{"compound": "Ge2Sn(100)", "space_group": "C2/m", "system": "9.0 Å layer with hydrogen surface passivation", "method": "rMS-RPBEl", "remark": "doubtful: it includes the strain energy of another functional's geometry", "excess energy per unit surface area vs. the bulk and free H2 molecules [J/m²]": 0.749}
{"compound": "Si(010)", "space_group": "P2_1/m", "system": "5.8 Å layer with hydrogen surface passivation", "method": "LDA", "remark": "doubtful: it includes the strain energy of another functional's geometry", "excess energy per unit surface area vs. the bulk and free H2 molecules [J/m²]": 0.065}